Computed values

| Formula | Case | Method | Mean d_Hf-O to the surface prior to the kick [Å] | Hf–F bond length to the surface before the recoil [Å] | F–Hf bond length to the surface before the recoil [Å] | Hf–F distance inside the group before the recoil kick [Å] | net Bader (AIM) charge on the group in the pre-recoil state [e] | Bader charge on the kicked Hf atom before the kick [e] |
|---|---|---|---|---|---|---|---|---|
| hydroxylated monoclinic HfO2(-111), with 2.3 terminal OH and 2.3 bridging OH per nm², then modified (OH replaced by F: 4.6 per nm²) | recoil ejection of HfF from the surface, kick along the outward normal to the group HfF as a whole with ligands that it shared with its neighbours, which has 5 Hf-O, 1 Hf-F and 1 F-Hf bonds to the surface and whose Hf lies 1.19 Å below the highest atom, 1.31 nm² cell at 0 K | r2SCAN | 2.12 | 2.57 | 2.12 | 2.15 | 1.93 | 2.68 |